CsAgPo (#129) (biaxial ε∥ = +2%, (001) plane) was studied in DFT (PBEsol) (remark: without LO-TO splitting), where its highest optical phonon frequency at Γ equals 89 1/cm.